{"formula": "elemental ruthenium", "sg": "No. 194", "case": "free-standing 0.8 nm diameter [2-1-10] nanowire, 10 atoms per unit cell", "xc": "PBEsol + non-self-consistent spin-orbit coupling on rescaled r2SCAN geometries", "remark": "functionals differ widely on its moments", "density of states at the Fermi level [states/(eV atom)]": 1.54}
{"formula": "titanium disilicide", "sg": "No. 63", "case": "randomly placed Ti vacancies, 12.1 defects per 100 lattice sites, i.e. 36% of the Ti sublattice", "xc": "DFT-PBEsol", "remark": "a cell changed shape, which a film might not allow", "density of states at the Fermi level [states/(eV atom)]": 0.39}
{"formula": "amorphous YAl", "case": "melt-quenched", "xc": "DFT-PBEsol", "remark": "even the perfect host changes shape in PBEsol, so it may not keep this structure; a learned potential made the glass", "density of states at the Fermi level [states/(eV atom)]": 0.86, "energy above the Cmcm crystal [eV/atom]": 0.115}
{"formula": "cobalt monoaluminide", "sg": "No. 221", "case": "randomly placed Al atoms on Co sites, 2.8 defects per 100 lattice sites, i.e. 6% of the Co sublattice", "xc": "DFT-PBEsol", "density of states at the Fermi level [states/(eV atom)]": 0.51}
{"formula": "rhodium aluminide", "sg": "No. 221", "case": "randomly placed Al vacancies, 11.8 defects per 100 lattice sites, i.e. 24% of the Al sublattice", "xc": "r2SCAN on PBEsol geometries", "density of states at the Fermi level [states/(eV atom)]": 0.39}
{"formula": "iridium", "sg": "No. 225", "case": "randomly placed interstitial O atoms, 2.9 for every 100 atomic sites of the perfect crystal", "xc": "r2SCAN on PBEsol geometries", "density of states at the Fermi level [states/(eV atom)]": 0.86}
{"formula": "IrAl", "sg": "Pm-3m", "case": "free-standing 0.96 nm diameter [111] nanowire, 28 atoms per repeat, as Al14Ir14", "xc": "PBEsol + non-self-consistent spin-orbit coupling on rescaled r2SCAN geometries", "remark": "functionals differ widely on its moments", "density of states at the Fermi level [states/(eV atom)]": 0.603}
{"formula": "tantalum(III) nitride", "sg": "No. 187", "case": "randomly placed H atoms on N sites, 11.8 defects per 100 lattice sites, i.e. 24% of the N sublattice", "xc": "LDA on PBEsol geometries", "remark": "many defects may have changed form on relaxing; not fully relaxed", "density of states at the Fermi level [states/(eV atom)]": 0.28}